First-principles data

| Compound | Space group | Case | Theory | Remark | Result |
|---|---|---|---|---|---|
| MnBe2 | P63/mmc | (0001) surface, ending in 3 Be over Mn | r2SCAN meta-GGA | - | workfunction 4.77 eV |
| (1 0 0) TaFeCoGa surface | F-43m, No. 216 | terminated by TaGa over FeCo | r2SCAN meta-GGA | - | workfunction 4.03 eV |
| stillwellite-type lanthanum borogermanate | P3_1, No. 144 | hydrogen interstitial defect, in the growth environment that most promotes this defect | r2SCAN with HSE06 band edges | further charges may be stable | formation energy with the Fermi level at midgap 1.30 eV |
| (0001) erbium oxyselenide surface | P-3m1, No. 164 | terminated by O over Er, from the bulk band edges | r2SCAN meta-GGA | 4f levels left out | ionization potential 4.74 eV |
| Ba5In2Bi5 | C2/m, No. 12 | - | r2SCAN+rVV10 | - | formation energy per atom -0.88 eV atom⁻¹ |
| L12 Mn3Ge | - | Si at infinite dilution | r2SCAN meta-GGA | it replaces Ge; with a chemical potential of -0.48 eV for the replaced atom | solution enthalpy referenced to the pure solute element -0.79 eV |
| delafossite copper scandium oxide | R-3m, No. 166 | antisite scandium on the copper sublattice | HSE06 hybrid DFT | - | transition level ε(1-/2-) measured from the VBM 3.37 eV; transition level ε(1-/2-) measured down from the CBM 0.23 eV |
| (0 1 0) MgCd2Se3 surface | Imm2, No. 44 | terminated by CdSe over MgSe | r2SCAN+rVV10 | - | direction-averaged surface stress (tensile positive) 0.1 N/m |
| Ag3SnP7 | P21/m | (010) surface, ending in half a plane of AgSnP over Ag | r2SCAN meta-GGA | - | specific surface energy 0.82 J/m^2 |
| YCo3O6 | C2/m | (010) surface, ending in CoO2 over YCoO2, from the bulk band edges | HSE06 hybrid DFT | - | ionization potential 7.30 eV |
| LiAg2PS4 | I-42m, No. 121 | sulfur-site chlorine | r2SCAN with HSE06 band edges | - | transition level ε(1+/0) measured from the VBM 1.05 eV; donor ionization energy (1+/0) 1.72 eV; acceptor ionization energy (0/1-) 1.24 eV; transition level ε(0/1-) measured down from the CBM 1.52 eV |
| (1 1 0) full-Heusler Co2VSi surface | - | terminated by Co2VSi over Co2VSi | r2SCAN meta-GGA | - | outward shift δz of outer Co atoms with respect to mid-slab -0.15 Å; outward shift δz of outer V atoms with respect to mid-slab 0.07 Å; outward shift δz of outer Si atoms with respect to mid-slab -0.01 Å |